Computed values

According to r2SCAN+rVV10, the reaction MoO2Br2 → MoO2Br* + Br* on hydroxylated monoclinic ZrO2(-111), with 4.5 bridging OH per nm² (1.33 nm² cell) (remark: this method missed its lab check on barriers; an approximate top, which may be no true saddle; an unconfirmed saddle) has a saddle-point energy relative to the isolated reactants of -2.62 eV. According to PBE0-D3(BJ) on r2SCAN+rVV10 geometries, the reaction Si-N + H2O → Si-OH + H-N of one molecule with one Si-N bond in amorphous SiBCN with 8% H (modelled as Si28B24N54C8H10) (at one 1.84 Å bond picked for a low transition state, with the attacked Si bonded to 4 N, and the leaving N to 3 Si at angles of 108° and 129° to the bond) (remark: barely checked against measurements; the glass is a bond-switching model; this glass's gap and easiest reactions may be those of defects; probably about 0.2 eV too low, to judge by coupled cluster on molecules) has a barrier height ΔE‡ relative to the infinitely separated molecule and glass of -0.25 eV and an E_act with respect to the molecule's most favorable state next to the bond of 0.58 eV. At the rev-vdW-DF2//r2SCAN+rVV10 level, the reaction Mo(PhEt)2 → Mo(PhEt)* + PhEt* (Mo(PhEt)2 = bis(ethylbenzene)molybdenum) at a full inhibitor layer of bis(dimethylamino)dimethylsilane (bound by SiMe2(NMe2)2 → SiC4H12N* + C2H6N*; 1.1 per nm²), less one molecule per cell, on bare TiN(100) (1.78 nm² cell) (remark: not checked against measurements; a structure isn't fully relaxed; from a constrained structure, not a true saddle) shows a saddle-point energy relative to the isolated reactants of -0.91 eV and a TS energy on the inhibited surface relative to that on the uninhibited surface, each at its best site of -1.12 eV. At the HSE06-D3(BJ)//r2SCAN+rVV10 level, the reaction O-H* + Ru(chd)(CO)3 → O-Ru(CO)3(chd·H)* (Ru(chd)(CO)3 = tricarbonyl(1,3-cyclohexadiene)ruthenium) at a full inhibitor layer of bis(dimethylamino)dimethylsilane (bound by SiMe2(NMe2)2 + H* → SiC4H12N* + C2H7N; 0.7 per nm²) on methylated amorphous SiO2 (a model of SiOCH), with 2.8 Si-CH3 and 1.4 OH per nm² (1.45 nm² cell) (remark: not checked against measurements; from a constrained structure, not a true saddle; one patch of a glass that a learned potential made; the slab may have a lower form) shows a saddle-point energy relative to the isolated reactants of 2.86 eV, an energy barrier with respect to the adsorbed state of 3.56 eV and a TS energy on the inhibited surface relative to that on the uninhibited surface, each at its best site of 2.27 eV. According to r2SCAN+rVV10, the reaction O-H* + HfCl4 → O-HfCl3* + HCl at a full inhibitor layer of (dimethylamino)trimethylsilane (bound by SiMe3(NMe2) + H* → SiC3H9* + C2H7N; 2.5 per nm²) on non-crystalline HfO2 with 6.7 surface OH groups per square nanometer (1.19 nm² cell) (remark: not checked against measurements; one patch of a glass that a learned potential made) has a saddle-point energy relative to the isolated reactants of -0.29 eV, an energy barrier with respect to the adsorbed state of 0.98 eV, a TS energy on the inhibited surface relative to that on the uninhibited surface, each at its best site of 1.36 eV, an E(adsorbed products) − E(separated reactants) of -0.53 eV and an overall reaction energy, separated reactants to separated products of -0.33 eV. At the r2SCAN+rVV10 level, the reaction [CH3S]* + Mo(CO)6 → [CH3S]Mo(CO)5* + CO at a full inhibitor layer of methanethiol (bound by MeSH + OH* → CH3S* + H2O; 4.5 per nm²) on non-crystalline Al2O3 with 7.2 surface OH groups per square nanometer (1.11 nm² cell) (remark: not checked against measurements; one patch of a glass that a learned potential made; the slab has a lower form) shows a saddle-point energy relative to the isolated reactants of 0.61 eV, an energy barrier with respect to the adsorbed state of 1.29 eV, an E(adsorbed products) − E(separated reactants) of 0.29 eV and an overall reaction energy, separated reactants to separated products of 0.29 eV. At the optB88-vdW//r2SCAN+rVV10 level, the reaction Ru(EtCp)2 → C14H17Ru* + H* (by C-H scission; Ru(EtCp)2 = bis(ethylcyclopentadienyl)ruthenium) at a full inhibitor layer of benzotriazole (bound by benzotriazole → C6H5N3*; 1.9 per nm²), less one molecule per cell, on clean (0001) facet of Ru (1.57 nm² cell) (remark: not checked against measurements) shows a saddle-point energy relative to the isolated reactants of -1.06 eV, an energy barrier with respect to the adsorbed state of 0.16 eV, a TS energy on the inhibited surface relative to that on the uninhibited surface, each at its best site of 0.61 eV and an E(adsorbed products) − E(separated reactants) of -1.76 eV. At the HSE06-D3(BJ)//r2SCAN+rVV10 level, the reaction N-H* + HfCl4 → N-HfCl3* + HCl at a full inhibitor layer of benzotriazole (bound by benzotriazole + NH2* → C6H4N3* + NH3; 3.4 per nm²) on amorphous Si3N4 with 4.3 NH2 and 4.3 NH per nm² (1.16 nm² cell) (remark: not checked against measurements; from a constrained structure, not a true saddle; its edge-sharing tetrahedra may be unusually reactive; one patch of a glass that a learned potential made; the slab has a lower form) shows a saddle-point energy relative to the isolated reactants of 1.28 eV, an energy barrier with respect to the adsorbed state of 2.05 eV and a TS energy on the inhibited surface relative to that on the uninhibited surface, each at its best site of 2.78 eV. At the r2SCAN+rVV10 level, the reaction Mo(NtBu)2(NMe2)2 → Mo(NtBu)(NMe2)2* + NtBu* (Mo(NtBu)2(NMe2)2 = bis(tert-butylimido)bis(dimethylamido)molybdenum) at a full inhibitor layer of aniline (bound by aniline → C6H6N* + ½ H2; 2.6 per nm²), less one molecule per cell, on bare Mo(110) (1.54 nm² cell) (remark: not checked against measurements) shows a saddle-point energy relative to the isolated reactants of 0.46 eV, an energy barrier with respect to the adsorbed state of 1.61 eV, a TS energy on the inhibited surface relative to that on the uninhibited surface, each at its best site of 5.29 eV and an E(adsorbed products) − E(separated reactants) of 0.36 eV. At the rev-vdW-DF2//r2SCAN+rVV10 level, the reaction HfCp(NMe2)3 → C11H22HfN3* + H* (by C-H scission; HfCp(NMe2)3 = (cyclopentadienyl)tris(dimethylamido)hafnium) at a full inhibitor layer of butanal (bound by butanal → C4H7O* + ½ H2; 4.0 per nm²), less one molecule per cell, on clean (110) facet of W (1.48 nm² cell) (remark: not checked against measurements) shows a saddle-point energy relative to the isolated reactants of -0.24 eV, an energy barrier with respect to the adsorbed state of 0.57 eV and a TS energy on the inhibited surface relative to that on the uninhibited surface, each at its best site of 2.42 eV. According to r2SCAN on r2SCAN+rVV10 geometries, the reaction Si-CH3 + HBr → Si-Br + CH4 of one molecule with one Si-CH3 bond in a-SiCN:H (39 at.% H, Si36N22C28H54) (at one 1.86 Å bond picked as typical, with the attacked Si bonded to 2 N and 2 C, and the leaving C to 3 H and 1 Si at angles of 110°, 111° and 112° to the bond) (remark: barely checked against measurements; the glass is a bond-switching model; probably about 0.2 eV too low, to judge by coupled cluster on molecules) has a barrier height ΔE‡ relative to the infinitely separated molecule and glass of 1.36 eV and an E_act with respect to the molecule's most favorable state next to the bond of 1.33 eV. At the PBE0-D3(BJ) on r2SCAN+rVV10 geometries level, the reaction Si-Si + H2O → Si-OH + H-Si of one molecule with one Si-Si bond in hydrogenated amorphous silicon carbide (SiC:H) with 42% H (modelled as Si40C44H60) (at one 2.41 Å bond picked as typical, with the attacked Si bonded to 3 C and 1 Si, and the leaving Si to 3 C and 1 Si at angles of 100°, 104° and 118° to the bond) (remark: barely checked against measurements; the glass is a bond-switching model; probably about 0.2 eV too low, to judge by coupled cluster on molecules; the highest of 2 saddles) shows a barrier height ΔE‡ relative to the infinitely separated molecule and glass of 2.79 eV and an E_act with respect to the molecule's most favorable state next to the bond of 2.82 eV. At the ωB97M-V//r2SCAN+rVV10 level, the reaction O-H* + MoO2Cl2 → O-MoO2Cl* + HCl (first ligand exchange) on hydroxylated bixbyite In2O3(111) with 3.4 bridging OH/nm² (1.78 nm² cell) (remark: r2SCAN+rVV10 missed its lab check on barriers) shows an energy of the transition state above the separated reactants of -1.14 eV and a backward barrier from the adsorbed products of 0.26 eV. At the optB88-vdW//r2SCAN+rVV10 level, the reaction Ru(tmm)(CO)3 → Ru(tmm)(CO)2* + CO* (Ru(tmm)(CO)3 = tricarbonyl(trimethylenemethane)ruthenium) at a full inhibitor layer of methanesulfonic acid (bound by MeSO3H → CH3SO3* + ½ H2; 5.4 per nm²), less one molecule per cell, on clean (111) facet of Cu (1.48 nm² cell) (remark: not checked against measurements; from a constrained structure, not a true saddle; the inhibitors move aside, over an unknown barrier; the reference layer relaxed to a lower form) shows a saddle-point energy relative to the isolated reactants of 1.53 eV, an energy barrier with respect to the adsorbed state of 2.28 eV and a TS energy on the inhibited surface relative to that on the uninhibited surface, each at its best site of 1.57 eV. According to rev-vdW-DF2 on r2SCAN+rVV10 geometries, the reaction Si-O + H2O → Si-OH + H-O of one molecule with one Si-O bond in OSG network (SiCOH) of composition Si27C18O45H54 with 1.5 silicon atoms per CH3 group (at one 1.61 Å bond picked as typical, with the attacked Si bonded to 4 O, and the leaving O to 2 Si at an angle of 145° to the bond) (remark: barely checked against measurements; the glass is a bond-switching model; probably about 0.2 eV too low, to judge by coupled cluster on molecules) has a barrier height ΔE‡ relative to the infinitely separated molecule and glass of 1.31 eV and an E_act with respect to the molecule's most favorable state next to the bond of 1.75 eV.